Calculated properties

According to r²SCAN+U, potassium radium uranium oxide (K3Ra2UO6) (space group C2/m, no. 12) has a heat of formation of -2.63 eV per atom.
At the r2SCAN meta-GGA level, the W-Pd-Pt compound WPd2Pt3 (space group P2/m, no. 10) shows a heat of formation of -0.17 eV per atom.
At the r²SCAN+rVV10 level, silver bromide (AgBr5) (space group P2_1/m, no. 11) shows a heat of formation of -0.03 eV per atom.
According to r2SCAN meta-GGA, yttrium nickel boride (YNi2B2) (space group C2/c, no. 15) has a heat of formation of -0.59 eV per atom.
According to r2SCAN meta-GGA, the Sc-Mg-Au compound ScMg2Au (space group P4mm, no. 99) has a heat of formation of -0.42 eV per atom.
At the r²SCAN+rVV10 level, C6H6CuIN2O (space group P2_1/c, no. 14) shows a heat of formation of -0.06 eV per atom.
At the r2SCAN meta-GGA level, the W-Cr compound W3Cr5 (space group Amm2, no. 38) shows a heat of formation of 0.16 eV per atom.
According to r2SCAN meta-GGA, Mg2CaSbN (space group P4/mmm, no. 123) has a heat of formation of -0.91 eV per atom.
According to r2SCAN meta-GGA, the Sc-Zr-Rh-Cu compound ScZrRhCu (space group F-43m, no. 216) has a heat of formation of -0.56 eV per atom.
According to r2SCAN meta-GGA, CsMgZn3As2P (space group Pmm2) has a heat of formation of -0.52 eV per atom.
At the r2SCAN meta-GGA level, barium silver gallium germanide (BaAgGaGe2) (space group I-4m2, no. 119) shows a heat of formation of -0.39 eV per atom.
According to r2SCAN meta-GGA, CoNi14In (space group Amm2) has a heat of formation of 0.06 eV per atom.